Simulation summary

| compound | space group | case | method | remark | result |
|---|---|---|---|---|---|
| orthorhombic Cu₅Ti | Cmmm | - | HSE06 | - | average DOS within approximately ±0.2 eV of the Fermi level 0.471 states/eV per atom; Hill-averaged shear modulus GH 46.66 GPa; Young's modulus (Voigt–Reuss–Hill average) 125.0 GPa; VRH Poisson's ratio 0.340; polycrystalline longitudinal sound velocity 4.921 km s⁻¹; speed of sound (shear waves, polycrystal) 2.426 km s⁻¹ |
| Zn4SeTe3 | Cmmm | - | WC | - | average DOS within approximately ±0.2 eV of the Fermi level 0.418 states/eV per atom |
| orthorhombic CuCoRuW | Pmmm | - | PBEsol | - | average DOS within approximately ±0.2 eV of the Fermi level 0.495 states/eV per atom; Fermi velocity averaged over the Fermi surface 3.247 10⁵ m/s; Hill-averaged shear modulus GH 120.3 GPa; Young's modulus (Voigt–Reuss–Hill average) 316.2 GPa; VRH Poisson's ratio 0.314; polycrystalline longitudinal sound velocity 5.734 km s⁻¹ |
| BaSr3Zn2 | P4mm | -1% uniaxial strain along [001] | PBEsol | - | average DOS within approximately ±0.2 eV of the Fermi level 0.828 states/eV per atom; total energy per atom referenced to zero strain 0.337 meV atom⁻¹; tension-positive uniaxial stress -0.315 GPa |
| rhombohedral In₅N₂PAs₂ | R3m | +2.4% biaxial strain in the (0001) plane | EV93 | - | average DOS within approximately ±0.2 eV of the Fermi level 0.074 states/eV per atom |
| monoclinic NbCaBa₂S₆ | C2/m | - | HSE06 | - | average DOS within approximately ±0.2 eV of the Fermi level 0.658 states/eV per atom |
| tetragonal Au₄HfY | P4/mmm | - | rev-vdW-DF2 | - | average DOS within approximately ±0.2 eV of the Fermi level 0.332 states/eV per atom |
| TiNbGaAl | Pmmm | +2% biaxial strain in the (100) plane | r2SCAN | - | average DOS within approximately ±0.2 eV of the Fermi level 0.508 states/eV per atom; Fermi velocity averaged over the Fermi surface 5.219 10⁵ m/s; total energy per atom referenced to zero strain 4.038 meV atom⁻¹; ⟨σ∥⟩ (tension positive) 2.012 GPa |
| orthorhombic CuIr₃ | Pmmm | - | PBEsol | - | average DOS within approximately ±0.2 eV of the Fermi level 0.920 states/eV per atom; Fermi velocity averaged over the Fermi surface 3.968 10⁵ m/s; Hill-averaged shear modulus GH 155.1 GPa; Young's modulus (Voigt–Reuss–Hill average) 401.9 GPa; free-carrier plasma energy averaged over all directions 6.267 eV; product of resistivity and electron mean free path, averaged over directions 6.608 10⁻¹⁶ Ω m² |
| A15 SnV₃ | - | +1% biaxial strain in the (001) plane | r2SCAN | - | average DOS within approximately ±0.2 eV of the Fermi level 1.353 states/eV per atom; total energy per atom referenced to zero strain 2.676 meV atom⁻¹; ⟨σ∥⟩ (tension positive) 2.518 GPa |
| SrAgO2 | Cmmm | - | WC | - | average DOS within approximately ±0.2 eV of the Fermi level 0.181 states/eV per atom |
| tetragonal Zn₆CuMn | P4/mmm | +2% biaxial strain in the (001) plane | optB88-vdW | - | average DOS within approximately ±0.2 eV of the Fermi level 0.325 states/eV per atom; max. atomic spin moment ms 3.009 Bohr magnetons |
| tetragonal Cu₂FePd₃ | P4/mmm | - | r2SCAN+SOC | - | average DOS within approximately ±0.2 eV of the Fermi level 0.385 states/eV per atom; max. atomic spin moment ms 3.426 Bohr magnetons; largest single-atom μ_orb (magnitude) 0.048 Bohr magnetons |
| tetragonal InCuHf₂ | P4/mmm | - | rSCAN | - | average DOS within approximately ±0.2 eV of the Fermi level 0.638 states/eV per atom; Fermi velocity averaged over the Fermi surface 3.240 10⁵ m/s |
| Mn2OsAl3 | P4/mmm | - | HSE06 | - | average DOS within approximately ±0.2 eV of the Fermi level 0.222 states/eV per atom; spin polarization near the Fermi level -36.68 %; max. atomic spin moment ms 4.003 Bohr magnetons |
| orthorhombic GaIr | Pnma | - | MS-B86bl | - | average DOS within approximately ±0.2 eV of the Fermi level 0.492 states/eV per atom |
| orthorhombic Ni₃Ta | Pmmn | - | rMS-RPBEl | - | average DOS within approximately ±0.2 eV of the Fermi level 0.610 states/eV per atom |
| orthorhombic Rh₂W | Immm | - | LDA+SOC | - | average DOS within approximately ±0.2 eV of the Fermi level 0.958 states/eV per atom; Fermi velocity averaged over the Fermi surface 3.933 10⁵ m/s |
| hexagonal PbInSb | P6₃mc | - | PBEsol | doubtful | average DOS within approximately ±0.2 eV of the Fermi level 0.384 states/eV per atom |
| tetragonal Ru₂MoMn₃ | P4/mmm | - | TM | doubtful | average DOS within approximately ±0.2 eV of the Fermi level 0.832 states/eV per atom; spin polarization near the Fermi level 67.11 %; max. atomic spin moment ms 2.944 Bohr magnetons |
| tetragonal Ti₃B₂ | P4/mbm | - | HISS | - | average DOS within approximately ±0.2 eV of the Fermi level 0.773 states/eV per atom |
| trigonal Ni₂LuMgP₂ | P3̄m1 | on the lattice of MgLaNi2P2 | HSE06 | - | average DOS within approximately ±0.2 eV of the Fermi level 0.455 states/eV per atom |
| HfZnBi | I4/mmm | on the lattice of TiZnBi | mBEEF | - | average DOS within approximately ±0.2 eV of the Fermi level 0.408 states/eV per atom |
| tetragonal Cr₂LaSi₂C | P4/mmm | +1% uniaxial strain along [001] | PBEsol | - | average DOS within approximately ±0.2 eV of the Fermi level 0.729 states/eV per atom; total energy per atom referenced to zero strain 1.139 meV atom⁻¹; tension-positive uniaxial stress 2.510 GPa |
| rhombohedral ZnCuPtSr | R3m | - | PBEsol | - | average DOS within approximately ±0.2 eV of the Fermi level 0.387 states/eV per atom; Fermi velocity averaged over the Fermi surface 6.125 10⁵ m/s; Hill-averaged shear modulus GH 28.13 GPa; Young's modulus (Voigt–Reuss–Hill average) 73.69 GPa; elastic stiffness coefficient c11 145.1 GPa; elastic stiffness coefficient c12 67.09 GPa |
| trigonal Zn₂CaBaGe₂ | P3̄m1 | on the lattice of BaCaZn2Sn2 | r2SCAN | - | average DOS within approximately ±0.2 eV of the Fermi level 0.073 states/eV per atom |
| rhombohedral Ga₂CuLa | R3̄m | - | AM05 | - | average DOS within approximately ±0.2 eV of the Fermi level 0.528 states/eV per atom; Fermi velocity averaged over the Fermi surface 4.822 10⁵ m/s |
| WPd4 | I4/m | on the lattice of WNi4 | vdW-DF-C09 | - | average DOS within approximately ±0.2 eV of the Fermi level 0.566 states/eV per atom |
| cubic AlPd₃ | Pm3̄m | - | PBEsol | - | average DOS within approximately ±0.2 eV of the Fermi level 0.804 states/eV per atom; Fermi velocity averaged over the Fermi surface 3.526 10⁵ m/s |
| orthorhombic WMoGe₂Si₂ | Cmmm | - | WC | - | average DOS within approximately ±0.2 eV of the Fermi level 0.155 states/eV per atom |
| V3PtGeSi3 | P4mm | - | r2SCAN | - | average DOS within approximately ±0.2 eV of the Fermi level 0.708 states/eV per atom |
| orthorhombic ScCa₂Se₃ | Immm | on the lattice of Ca2LaSe3 | r2SCAN+SOC | - | average DOS within approximately ±0.2 eV of the Fermi level 0.537 states/eV per atom |